Compound & Space group & Case & Theory & Remark & Top optical phonon [cm-1] \\
\hline
Al5PAs4 & I-4m2 & - & PBEsol & without LO-TO splitting & 428 \\
rhombohedral Ga4Al3NP6 & R3m & - & PBEsol & without LO-TO splitting & 590 \\
Rb2CdI3Cl & Immm & - & r2SCAN & without LO-TO splitting & 205 \\
Sc2InAl2N5 & R-3m & - & PBEsol & without LO-TO splitting & 711 \\
TiRhAg2Al8 & P422 & - & PET-OMat-S (machine-learned potential) & without LO-TO splitting & 323 \\
orthorhombic WNi2 & Cmcm & - & PBEsol & without LO-TO splitting & 277 \\
CaAg2Ge2 & I4/mmm & +2% uniaxial strain along [110] & HSE06 & without LO-TO splitting & 262 \\
tetragonal Mg5PdIn & P4/mmm & - & PBEsol & without LO-TO splitting & 268 \\